Relaxed structures from a DFT study of interstitial H near the interface of SiO2 on Si0.5Ge0.5(001) strained to Si

They can include metastable forms and reference structures, such as a clean host or a free molecule. Learned potentials proposed many of the starting structures, and made any amorphous part.

A periodic cell (Ge44H7O69Si89, net moment 1 μB), relaxed in r2SCAN:
209
Lattice="10.8886 0 0 0 10.8886 0 0.5626 0.159 30.5215" pbc="T T T"
O 8.352 2.652 0.33
Si 4.373 4.112 0.624
Si 1.574 6.965 0.564
Si 1.328 1.263 0.712
Si 7.521 7.333 0.749
Si 9.147 9.095 0.746
Si 7.236 1.516 0.75
Si 9.446 3.752 0.855
Si 4.606 10 0.915
Si 2.749 5.34 1.861
Si 2.829 0.059 2.042
Si 8.334 5.495 1.998
Ge 0.145 8.226 1.969
Ge 5.669 8.192 1.983
Ge 5.698 2.786 2.056
Si 8.233 10.79 2.104
Ge 0.101 2.615 2.202
Ge 4.164 6.748 3.271
Ge 4.195 1.445 3.431
Si 1.521 4.062 3.435
Ge 9.712 6.802 3.447
Si 1.512 9.55 3.412
Ge 9.586 1.239 3.547
Si 7.019 4.156 3.46
Si 6.91 9.518 3.536
Si 2.878 8.171 4.739
Ge 5.546 5.439 4.81
Si 8.331 8.188 4.849
Si 2.879 2.796 4.865
Si 8.312 2.757 4.852
Ge 0.163 5.397 4.865
Ge 0.145 10.803 4.91
Ge 5.531 10.895 4.872
Ge 1.532 1.372 6.24
Ge 1.572 6.816 6.22
Ge 6.965 6.813 6.23
Si 4.157 9.506 6.221
Ge 6.961 1.39 6.255
Si 4.207 4.113 6.269
Si 9.655 4.058 6.262
Si 9.639 9.49 6.3
Si 8.292 5.397 7.626
Ge 5.577 8.211 7.64
Si 2.835 10.845 7.632
Ge 0.151 2.739 7.676
Ge 5.589 2.773 7.668
Si 2.874 5.44 7.664
Ge 0.165 8.168 7.662
Si 8.296 10.87 7.653
Ge 4.178 1.355 9.017
Ge 9.647 6.761 9.031
Ge 9.632 1.35 9.083
Si 1.547 4.081 9.058
Si 6.986 4.09 9.076
Ge 4.207 6.82 9.081
Si 1.519 9.526 9.067
Si 6.952 9.548 9.056
Si 8.301 8.167 10.397
Ge 5.552 10.891 10.45
Si 2.887 2.743 10.45
Si 8.306 2.754 10.489
Ge 5.604 5.418 10.482
Ge 11.031 5.38 10.457
Si 2.86 8.214 10.474
Ge 11.025 10.842 10.488
Si 9.596 9.477 11.823
Ge 1.563 1.358 11.863
Ge 6.912 1.4 11.882
Si 4.222 4.069 11.874
Si 9.667 4.066 11.895
Ge 1.539 6.776 11.851
Ge 7.011 6.814 11.876
Si 4.176 9.576 11.871
Ge 10.958 8.111 13.215
Ge 5.592 8.244 13.208
Si 8.219 10.802 13.178
Ge 11.072 2.726 13.274
Si 2.908 5.41 13.259
Si 8.345 5.415 13.295
Si 2.867 10.89 13.332
Ge 5.563 2.792 13.38
Ge 9.604 1.244 14.508
Ge 4.27 6.847 14.626
Si 1.459 9.438 14.556
Si 1.594 4.074 14.663
Si 7.024 4.144 14.749
Si 6.919 9.537 14.68
Ge 4.177 1.394 14.831
Ge 9.646 6.774 14.771
Si 10.939 10.717 15.862
Si 8.378 2.654 15.975
Si 2.802 8.162 15.967
Ge 11.131 5.378 16.107
Ge 5.819 5.708 16.122
Si 8.274 8.236 16.086
Si 3.031 2.994 16.221
Ge 5.619 10.882 16.185
O 1.095 0.885 16.557
Si 10.089 3.592 17.259
Si 7.32 1.157 17.426
Si 4.239 4.599 17.362
Si 1.835 6.576 17.401
Si 3.975 9.595 17.36
Si 9.448 9.75 17.378
Si 0.822 1.987 17.714
O 2.312 2.645 17.713
Ge 6.948 7.181 17.77
O 3.075 5.632 17.918
O 8.419 10.924 17.923
H 3.062 10.544 18.055
O 5.021 3.965 18.644
H 9.669 3.975 18.619
O 6.813 1.996 18.733
O 1.127 7.208 18.726
O 10.009 8.96 18.707
Si 5.339 8.546 18.887
O 0.372 1.166 19.036
Si 6.335 3.398 19.385
O 7.561 4.469 19.406
O 9.609 6.406 19.459
Si 10.649 7.663 19.451
Si 8.024 6.023 19.634
O 5.937 9.845 19.724
O 4.761 7.521 20.043
Si 10.953 1.215 20.618
O 9.356 1.159 20.949
O 5.877 3.109 20.893
O 11.049 8.122 20.951
O 0.692 2.592 21.155
O 7.747 6.327 21.22
Si 5.648 10.408 21.221
O 4.66 0.793 21.29
O 0.72 10.762 21.268
O 3.281 2.979 21.5
Si 4.574 7.669 21.649
Si 4.735 2.348 21.739
O 7.053 10.898 21.825
O 1.607 4.962 21.897
Si 10.938 9.426 21.902
O 3.049 7.271 22.012
Si 8.609 0.259 22.083
Si 1.801 3.341 22.051
O 4.946 9.2 22.054
O 9.358 9.712 22.142
O 5.533 6.672 22.476
Si 7.033 6.112 22.662
Si 2.342 6.065 22.825
O 7.011 4.557 23.135
O 5.22 2.537 23.276
O 0.768 9.144 23.314
O 8.757 1.01 23.499
O 1.543 2.813 23.553
O 3.486 5.244 23.625
O 7.747 6.979 23.83
O 1.344 6.669 23.936
Si 6.225 3.509 24.101
H 2 3.222 24.296
Si 0.675 8.032 24.477
O 10.045 7.699 24.835
O 7.228 2.566 24.948
Si 8.101 1.202 24.954
O 5.366 4.38 25.166
Si 3.932 5.112 25.163
Si 8.575 7.197 25.2
O 7.184 10.782 25.31
O 2.769 4.178 25.812
O 4.031 6.571 25.85
O 1.412 8.58 25.794
O 9.325 1.37 25.998
O 8.64 5.778 25.996
O 7.933 8.356 26.141
O 5.421 8.849 26.179
Si 6.88 9.568 26.349
H 2.844 10.593 26.35
O 0.746 2.673 26.626
Si 4.563 7.674 26.908
Si 2.156 9.439 26.936
Si 10.148 2.197 27.111
Si 2.021 3.546 27.1
O 9.308 3.554 27.428
Si 8.902 5.126 27.456
O 3.278 8.418 27.602
O 6.952 10.239 27.826
O 3.088 2.599 27.858
O 5.171 4.233 27.896
O 1.591 4.773 28.05
O 5.437 6.885 28.024
O 5.43 1.529 28.13
O 1.114 9.946 28.061
O 10.114 5.964 28.154
O 7.551 5.283 28.32
O 10.367 1.173 28.352
Si 4.559 2.844 28.487
Si 5.979 5.465 28.599
Si 6.243 0.34 28.889
Si 11.38 5.444 29.023
Si 11.043 10.772 29.078
H 3.282 8.26 29.5
O 9.939 9.753 29.694
O 7.347 1.046 29.826
O 1.203 6.644 29.817
H 7.748 7.251 29.848
O 5.215 10.341 29.789
O 10.856 4.323 30.044
O 4.482 3.083 30.088
O 5.713 5.386 30.2
H 2.443 2.361 30.262
O 0.994 0.357 30.368
O 3.317 8.08 30.454

A periodic cell (Ge44H7O69Si89, net moment 1 μB), relaxed in r2SCAN:
209
Lattice="10.8886 0 0 0 10.8886 0 0.5626 0.159 30.5215" pbc="T T T"
O 8.391 2.674 0.327
Si 4.393 4.134 0.625
Si 4.044 9.434 0.605
Si 1.334 1.248 0.711
Si 7.512 7.344 0.749
Si 9.131 9.105 0.739
Si 7.286 1.549 0.762
Si 9.49 3.796 0.82
Si 1.019 6.436 0.903
Si 2.804 5.337 1.917
Ge 5.647 8.249 1.939
Si 8.362 5.513 1.985
Ge 0.1 8.258 2.007
Si 2.837 10.895 2.006
Ge 5.717 2.799 2.05
Si 8.27 10.815 2.114
Ge 0.142 2.658 2.172
Ge 4.208 6.779 3.282
Ge 4.216 1.406 3.384
Si 1.526 9.55 3.422
Ge 9.631 1.277 3.53
Si 1.558 4.051 3.457
Si 7.041 4.172 3.45
Ge 9.668 6.831 3.484
Si 6.889 9.553 3.507
Si 2.891 8.17 4.747
Si 8.331 2.769 4.843
Ge 5.564 5.441 4.812
Si 2.894 2.747 4.851
Ge 0.17 5.409 4.851
Si 8.278 8.202 4.858
Ge 0.149 10.808 4.905
Ge 5.535 10.905 4.877
Ge 1.542 1.358 6.248
Ge 6.976 1.402 6.246
Si 4.215 4.096 6.248
Ge 1.574 6.817 6.219
Si 4.161 9.512 6.226
Si 9.669 4.071 6.257
Ge 6.952 6.817 6.253
Si 9.624 9.5 6.284
Si 2.88 5.428 7.649
Si 8.304 5.405 7.627
Ge 0.16 8.177 7.647
Si 2.842 10.842 7.644
Ge 0.161 2.745 7.67
Ge 5.603 2.781 7.663
Ge 5.569 8.215 7.654
Si 8.301 10.879 7.651
Ge 4.189 1.362 9.014
Ge 9.656 6.771 9.031
Ge 9.638 1.359 9.079
Si 1.555 4.083 9.055
Si 6.995 4.098 9.074
Ge 4.2 6.814 9.079
Si 1.517 9.525 9.066
Si 6.957 9.555 9.055
Si 2.896 2.748 10.448
Si 8.307 8.175 10.396
Si 8.314 2.762 10.487
Ge 5.61 5.424 10.48
Ge 11.041 5.387 10.454
Si 2.856 8.21 10.473
Ge 11.03 10.849 10.486
Ge 5.56 10.898 10.45
Si 9.601 9.484 11.823
Ge 1.571 1.364 11.859
Ge 6.92 1.408 11.881
Si 4.229 4.075 11.873
Si 9.674 4.074 11.893
Ge 1.542 6.779 11.857
Ge 7.016 6.822 11.873
Si 4.179 9.579 11.864
Ge 10.961 8.118 13.216
Ge 5.597 8.252 13.205
Si 8.226 10.81 13.178
Ge 11.081 2.735 13.272
Si 2.916 5.415 13.261
Si 8.351 5.423 13.293
Si 2.874 10.895 13.328
Ge 5.571 2.8 13.38
Ge 9.613 1.253 14.505
Ge 4.277 6.854 14.624
Si 1.464 9.446 14.554
Si 1.601 4.081 14.665
Si 7.031 4.153 14.748
Si 6.925 9.546 14.677
Ge 4.183 1.401 14.828
Ge 9.65 6.782 14.772
Si 10.946 10.725 15.861
Si 8.387 2.663 15.972
Si 2.808 8.17 15.964
Ge 11.137 5.387 16.107
Ge 5.826 5.717 16.122
Si 8.279 8.247 16.086
Si 3.038 3 16.223
Ge 5.626 10.891 16.183
O 1.1 0.892 16.56
Si 10.096 3.601 17.259
Si 7.327 1.168 17.424
Si 4.246 4.607 17.362
Si 1.843 6.586 17.4
Si 3.98 9.606 17.354
Si 9.455 9.76 17.377
Si 0.827 1.995 17.717
O 2.318 2.651 17.715
Ge 6.952 7.195 17.77
O 3.082 5.64 17.916
O 8.425 10.934 17.922
H 3.065 10.555 18.049
O 5.03 3.978 18.645
H 9.674 3.984 18.618
O 6.824 2.011 18.73
O 1.136 7.22 18.724
O 10.018 8.972 18.706
Si 5.34 8.561 18.885
O 0.373 1.176 19.04
Si 6.347 3.413 19.384
O 7.57 4.486 19.404
O 9.619 6.419 19.457
Si 10.66 7.676 19.45
Si 8.033 6.04 19.631
O 5.934 9.862 19.721
O 4.76 7.538 20.04
Si 10.962 1.227 20.623
O 5.894 3.123 20.893
O 9.367 1.174 20.966
O 11.062 8.134 20.951
O 0.708 2.605 21.151
O 7.755 6.351 21.214
Si 5.652 10.423 21.22
O 4.67 0.812 21.299
O 0.731 10.774 21.273
O 3.298 3.004 21.498
Si 4.575 7.685 21.646
Si 4.75 2.369 21.741
O 7.062 10.903 21.82
O 1.613 4.976 21.904
Si 10.949 9.436 21.904
Si 1.814 3.356 22.049
O 3.05 7.289 22.012
Si 8.616 0.264 22.089
O 4.948 9.215 22.052
O 9.368 9.719 22.14
O 5.538 6.687 22.469
Si 7.042 6.138 22.657
Si 2.349 6.082 22.829
O 7.032 4.582 23.132
O 5.236 2.565 23.278
O 0.776 9.154 23.318
O 8.752 0.999 23.514
O 1.562 2.817 23.548
O 3.502 5.27 23.623
O 7.748 7.017 23.822
O 1.351 6.682 23.944
Si 6.246 3.535 24.099
H 2.036 3.214 24.287
Si 0.681 8.045 24.485
O 10.049 7.717 24.84
O 7.245 2.588 24.946
Si 8.101 1.213 24.967
O 5.392 4.412 25.162
Si 3.947 5.121 25.159
Si 8.573 7.224 25.196
O 7.172 10.811 25.35
O 2.799 4.15 25.78
O 1.416 8.591 25.805
O 4.023 6.571 25.871
O 9.332 1.377 26.002
O 8.624 5.796 25.977
O 7.937 8.381 26.146
O 5.422 8.855 26.191
Si 6.876 9.584 26.377
H 2.853 10.599 26.361
O 0.769 2.649 26.618
Si 4.563 7.679 26.919
Si 2.161 9.448 26.949
Si 10.162 2.205 27.108
Si 2.045 3.531 27.071
O 9.336 3.577 27.4
Si 8.919 5.148 27.432
O 3.285 8.43 27.619
O 3.118 2.603 27.847
O 5.201 4.244 27.899
O 6.939 10.234 27.865
O 1.609 4.779 27.986
O 5.452 6.898 28.031
O 10.144 5.999 28.094
O 1.121 9.967 28.071
O 5.468 1.554 28.172
O 7.579 5.301 28.318
O 10.364 1.185 28.357
Si 4.577 2.863 28.495
Si 6.006 5.479 28.599
Si 6.252 0.348 28.936
Si 11.402 5.449 28.958
Si 11.032 10.779 29.083
H 3.44 8.454 29.551
O 9.928 9.751 29.685
O 1.28 6.611 29.788
H 7.764 7.268 29.841
O 5.203 10.4 29.831
O 7.366 1.02 29.88
O 10.834 4.318 29.95
O 4.464 3.123 30.09
H 2.474 2.292 30.226
O 5.741 5.401 30.202
O 0.953 0.358 30.395
O 3.579 8.459 30.513

A periodic cell (Ge44H7O69Si89, charge +1), relaxed in r2SCAN:
209
Lattice="10.8886 0 0 0 10.8886 0 0.5626 0.159 30.5215" pbc="T T T"
O 2.824 8.128 0.149
O 8.307 2.595 0.208
Si 4.389 4.142 0.624
Si 1.644 7.032 0.613
Si 1.3 1.243 0.694
Si 7.503 7.331 0.724
Si 9.135 9.094 0.727
Si 3.871 9.246 0.746
Si 7.221 1.494 0.806
Si 9.386 3.721 0.793
Si 2.78 5.362 1.873
Ge 5.642 8.194 1.949
Si 2.787 0.013 2.018
Si 8.291 5.463 1.963
Ge 0.113 8.213 1.969
Ge 5.693 2.799 2.064
Si 8.273 10.793 2.124
Ge 0.059 2.612 2.157
Ge 4.177 6.745 3.308
Ge 4.209 1.384 3.383
Si 1.499 4.055 3.388
Ge 9.683 6.761 3.417
Si 1.472 9.535 3.431
Si 7.01 4.154 3.474
Si 6.87 9.541 3.497
Ge 9.601 1.248 3.566
Si 2.861 8.166 4.747
Si 2.857 2.752 4.796
Ge 0.152 5.381 4.848
Ge 5.546 5.427 4.836
Si 8.289 8.165 4.797
Si 8.306 2.754 4.859
Ge 0.133 10.799 4.933
Ge 5.521 10.885 4.883
Ge 1.533 1.369 6.238
Si 4.175 4.074 6.235
Ge 1.552 6.803 6.213
Ge 6.959 6.812 6.236
Si 4.142 9.497 6.227
Ge 6.952 1.387 6.256
Si 9.651 4.054 6.263
Si 9.599 9.466 6.27
Si 2.857 5.414 7.644
Si 8.29 5.396 7.626
Ge 5.565 8.204 7.644
Ge 11.026 8.158 7.646
Si 2.829 10.842 7.636
Si 8.282 10.854 7.645
Ge 0.146 2.733 7.675
Ge 5.569 2.767 7.661
Ge 4.17 1.349 9.022
Ge 9.639 6.755 9.038
Ge 9.624 1.337 9.073
Si 1.538 4.074 9.06
Si 6.973 4.087 9.066
Ge 4.193 6.798 9.067
Si 1.5 9.519 9.054
Si 6.941 9.542 9.059
Si 8.293 8.164 10.4
Si 2.879 2.739 10.453
Si 8.297 2.748 10.477
Ge 5.596 5.413 10.481
Ge 11.027 5.376 10.461
Si 2.847 8.202 10.458
Ge 11.018 10.836 10.486
Ge 5.547 10.888 10.454
Si 9.589 9.474 11.825
Ge 1.555 1.354 11.864
Ge 6.908 1.4 11.882
Si 4.216 4.064 11.876
Si 9.657 4.059 11.89
Ge 1.535 6.774 11.851
Ge 7.001 6.811 11.877
Si 4.165 9.566 11.863
Ge 10.956 8.11 13.216
Ge 5.584 8.244 13.21
Si 8.214 10.802 13.179
Ge 11.066 2.726 13.275
Si 2.906 5.41 13.261
Si 8.339 5.413 13.294
Si 2.863 10.885 13.33
Ge 5.56 2.791 13.383
Ge 9.598 1.244 14.509
Ge 4.267 6.846 14.631
Si 1.457 9.437 14.559
Si 1.591 4.077 14.664
Si 6.913 9.541 14.682
Ge 4.173 1.391 14.832
Si 7.02 4.146 14.753
Ge 9.644 6.773 14.77
Si 10.938 10.721 15.863
Si 8.375 2.656 15.976
Si 2.802 8.163 15.973
Ge 11.13 5.383 16.109
Ge 5.819 5.712 16.129
Si 8.278 8.244 16.083
Si 3.031 2.997 16.223
Ge 5.615 10.884 16.194
O 1.094 0.895 16.546
Si 10.086 3.597 17.258
Si 7.318 1.165 17.435
Si 4.24 4.602 17.371
Si 1.835 6.58 17.408
Si 3.974 9.593 17.372
Si 9.45 9.758 17.383
Si 0.82 1.992 17.71
O 2.311 2.648 17.713
Ge 6.957 7.191 17.771
O 3.074 5.633 17.923
O 8.416 10.929 17.926
H 3.056 10.542 18.063
H 9.666 3.982 18.618
O 6.821 2.009 18.744
O 5.026 3.972 18.652
O 1.132 7.22 18.733
O 10.011 8.97 18.713
Si 5.355 8.557 18.897
O 0.364 1.164 19.027
Si 6.346 3.414 19.393
O 7.569 4.488 19.411
O 9.62 6.42 19.476
Si 10.658 7.678 19.461
Si 8.034 6.04 19.641
O 5.94 9.867 19.726
O 4.817 7.524 20.067
Si 10.968 1.226 20.611
O 5.898 3.14 20.909
O 9.377 1.172 20.972
O 11.06 8.145 20.961
O 0.713 2.609 21.127
O 7.754 6.348 21.228
Si 5.668 10.428 21.225
O 4.694 0.821 21.314
O 0.748 10.782 21.268
O 3.299 2.996 21.514
Si 4.609 7.692 21.668
Si 4.757 2.377 21.753
O 7.082 10.886 21.833
O 1.626 4.981 21.872
Si 10.975 9.45 21.913
Si 1.81 3.359 22.033
O 3.08 7.287 22.009
Si 8.631 0.274 22.105
O 4.956 9.228 22.063
O 9.404 9.743 22.201
O 5.57 6.725 22.535
Si 7.07 6.149 22.683
Si 2.361 6.078 22.8
O 7.04 4.596 23.169
O 5.235 2.581 23.295
O 0.835 9.166 23.315
O 8.738 1.042 23.52
O 1.525 2.843 23.538
O 3.501 5.257 23.612
O 7.824 7.005 23.843
O 1.362 6.671 23.919
Si 6.235 3.554 24.12
H 1.998 3.238 24.276
Si 0.745 8.051 24.472
O 10.118 7.76 24.877
Si 8.106 1.251 24.976
O 7.219 2.604 24.988
O 5.374 4.437 25.183
Si 3.928 5.14 25.15
Si 8.652 7.23 25.208
O 7.209 10.83 25.39
O 2.775 4.201 25.809
O 1.537 8.563 25.782
O 3.976 6.598 25.864
O 9.336 1.432 26.012
O 8.725 5.818 26.018
O 5.487 8.811 26.12
O 8.006 8.386 26.163
Si 6.918 9.559 26.345
H 2.815 10.686 26.342
O 0.781 2.672 26.641
Si 4.592 7.683 26.88
Si 2.196 9.488 26.918
Si 10.176 2.232 27.124
Si 2.048 3.56 27.097
O 9.38 3.607 27.476
Si 8.982 5.184 27.483
O 3.415 8.581 27.613
O 3.133 2.613 27.837
O 5.288 4.183 27.906
O 6.89 10.163 27.878
O 5.453 6.87 27.996
O 1.113 9.942 28.032
O 1.633 4.765 28.08
O 5.392 1.469 28.225
O 10.192 6.032 28.185
O 7.617 5.34 28.335
O 10.368 1.18 28.356
Si 4.576 2.855 28.508
Si 6.036 5.467 28.587
Si 6.159 0.242 28.919
H 4.396 9.589 28.937
Si 0.573 5.5 29.049
Si 11.037 10.76 29.052
O 4.931 10.084 29.615
O 9.92 9.754 29.672
O 1.389 6.683 29.794
H 7.731 7.29 29.817
O 7.072 0.764 30.108
O 4.461 3.119 30.097
O 10.872 4.409 30.077
H 2.452 2.314 30.237
O 5.735 5.403 30.187
O 1.001 0.313 30.346

A periodic cell (Ge44H7O69Si89, charge +1), relaxed in r2SCAN:
209
Lattice="10.8886 0 0 0 10.8886 0 0.5626 0.159 30.5215" pbc="T T T"
H 5.52 6.075 0.118
O 2.894 8.129 0.13
O 8.376 2.673 0.241
Si 1.691 7.086 0.579
Si 3.942 9.312 0.63
Si 1.322 1.22 0.706
Si 7.297 1.532 0.745
Si 4.321 4.07 0.739
Si 9.164 9.125 0.74
Si 9.456 3.777 0.835
Si 7.544 7.355 0.798
Si 2.768 5.408 1.905
Si 8.332 5.479 2.016
Ge 0.145 8.225 1.966
Ge 5.62 8.224 1.958
Si 2.809 10.859 2.006
Ge 5.743 2.763 2.072
Si 8.283 10.821 2.118
Ge 0.109 2.618 2.168
Ge 4.212 6.755 3.333
Ge 4.207 1.365 3.375
Si 1.521 4.058 3.417
Ge 9.726 6.787 3.442
Si 1.49 9.543 3.441
Si 7.025 4.157 3.49
Si 6.895 9.547 3.493
Ge 9.627 1.258 3.564
Si 2.89 2.753 4.805
Si 2.871 8.168 4.758
Si 8.315 8.184 4.806
Si 8.324 2.752 4.864
Ge 0.174 5.387 4.87
Ge 5.56 5.422 4.854
Ge 0.147 10.801 4.939
Ge 5.538 10.884 4.882
Ge 1.548 1.373 6.239
Ge 1.573 6.807 6.232
Ge 6.98 6.82 6.236
Si 4.157 9.5 6.23
Ge 6.967 1.386 6.259
Si 4.195 4.072 6.253
Si 9.662 4.057 6.27
Si 9.616 9.478 6.285
Si 8.303 5.401 7.631
Ge 5.579 8.207 7.646
Si 2.842 10.846 7.638
Ge 0.161 2.736 7.678
Ge 5.588 2.763 7.671
Si 2.874 5.414 7.657
Ge 0.151 8.162 7.656
Si 8.293 10.859 7.656
Ge 4.182 1.349 9.027
Ge 9.651 6.759 9.044
Ge 9.636 1.342 9.078
Si 1.548 4.075 9.066
Si 6.986 4.09 9.071
Ge 4.208 6.801 9.072
Si 1.513 9.523 9.059
Si 6.951 9.544 9.064
Si 8.302 8.165 10.404
Si 2.889 2.739 10.456
Si 8.308 2.751 10.482
Ge 5.607 5.414 10.485
Ge 11.036 5.377 10.466
Si 2.858 8.204 10.461
Ge 11.028 10.839 10.489
Ge 5.555 10.887 10.459
Si 9.598 9.477 11.826
Ge 1.563 1.355 11.866
Ge 6.915 1.402 11.883
Si 4.223 4.067 11.877
Si 9.665 4.062 11.895
Ge 1.543 6.777 11.854
Ge 7.01 6.813 11.88
Si 4.172 9.567 11.867
Ge 10.961 8.113 13.216
Ge 5.589 8.243 13.21
Si 8.219 10.802 13.179
Ge 11.071 2.725 13.276
Si 2.912 5.411 13.262
Si 8.345 5.414 13.296
Si 2.868 10.886 13.332
Ge 5.564 2.793 13.383
Ge 9.601 1.244 14.508
Ge 4.271 6.847 14.632
Si 1.46 9.439 14.56
Si 1.595 4.076 14.662
Si 6.917 9.54 14.68
Ge 4.176 1.393 14.831
Si 7.023 4.147 14.752
Ge 9.646 6.777 14.769
Si 10.938 10.72 15.863
Si 8.377 2.657 15.973
Si 2.805 8.165 15.972
Ge 11.132 5.385 16.102
Ge 5.82 5.71 16.128
Si 8.275 8.24 16.084
Si 3.029 2.995 16.225
Ge 5.619 10.886 16.187
O 1.09 0.898 16.547
Si 10.084 3.605 17.252
Si 7.319 1.164 17.43
Si 4.238 4.6 17.368
Si 1.836 6.579 17.402
Si 3.976 9.601 17.364
Si 9.447 9.756 17.378
Si 0.812 1.997 17.707
O 2.306 2.649 17.714
Ge 6.952 7.187 17.774
O 3.074 5.633 17.917
O 8.416 10.927 17.921
H 3.059 10.553 18.052
O 5.021 3.97 18.649
H 9.659 3.99 18.61
O 6.817 2.006 18.737
O 1.124 7.211 18.724
O 10.005 8.962 18.704
Si 5.347 8.558 18.89
O 11.225 1.175 19.019
Si 6.336 3.405 19.394
O 7.559 4.479 19.422
O 9.61 6.411 19.47
Si 10.649 7.668 19.451
Si 8.025 6.032 19.646
O 5.942 9.856 19.729
O 4.777 7.526 20.044
Si 10.941 1.23 20.605
O 5.875 3.116 20.901
O 11.052 8.135 20.948
O 9.35 1.177 20.972
O 0.69 2.608 21.125
O 7.75 6.343 21.234
Si 5.652 10.416 21.227
O 0.722 10.78 21.245
O 4.663 0.8 21.3
O 3.276 2.987 21.51
Si 4.577 7.678 21.648
Si 4.731 2.356 21.744
O 7.056 10.897 21.844
O 1.594 4.977 21.872
Si 10.952 9.445 21.89
Si 1.788 3.356 22.032
O 3.049 7.282 21.997
Si 8.611 0.266 22.102
O 4.948 9.206 22.058
O 9.375 9.729 22.16
O 5.529 6.681 22.488
Si 7.03 6.123 22.67
Si 2.332 6.077 22.798
O 7.013 4.566 23.142
O 5.216 2.547 23.285
O 0.81 9.168 23.289
O 8.747 1.008 23.529
O 1.505 2.837 23.536
O 3.476 5.24 23.591
O 1.347 6.682 23.924
O 7.727 6.979 23.862
Si 6.222 3.52 24.101
H 1.982 3.229 24.273
Si 0.687 8.058 24.447
O 10.042 7.754 24.776
Si 8.108 1.232 24.982
O 7.218 2.585 24.969
Si 3.928 5.131 25.121
O 5.36 4.397 25.169
Si 8.599 7.231 25.194
O 7.212 10.819 25.404
O 2.772 4.215 25.808
O 4.037 6.591 25.803
O 1.393 8.597 25.784
O 9.338 1.445 26.014
O 8.73 5.822 26.014
O 7.962 8.367 26.172
O 5.449 8.852 26.161
H 2.816 10.621 26.344
Si 6.898 9.57 26.388
O 0.785 2.683 26.648
Si 4.547 7.699 26.859
Si 2.153 9.448 26.921
Si 10.181 2.233 27.129
Si 2.054 3.57 27.096
O 9.394 3.618 27.484
Si 9.022 5.195 27.471
O 3.283 8.434 27.549
O 3.144 2.626 27.833
O 5.32 4.156 27.922
O 6.917 10.173 27.903
O 5.44 6.86 27.965
O 1.652 4.773 28.087
O 1.103 9.949 28.051
O 10.219 6.046 28.181
O 5.401 1.461 28.274
O 7.644 5.36 28.334
O 10.372 1.193 28.366
Si 4.584 2.821 28.512
Si 6.063 5.47 28.455
Si 6.184 0.224 28.992
Si 0.61 5.538 29.049
Si 11.033 10.767 29.061
O 9.916 9.753 29.679
O 1.433 6.73 29.769
O 5.125 10.209 29.824
H 7.759 7.243 29.896
O 7.278 0.911 29.957
O 4.444 3.197 30.086
O 10.923 4.485 30.119
H 2.479 2.269 30.23
O 5.74 5.443 30.166
O 0.963 0.324 30.38
